At the RPBE level, W/Cu(110) (single adatom, 1.5% biaxial tensile strain) (remark: not checked against measurements; the adatom is metastable, as it's lower once it enters or rearranges the surface; functionals disagree on its spin) shows a hopping diffusion barrier in the second easiest direction of 1.620 eV and a barrier for exchange with a surface atom of 0.088 eV.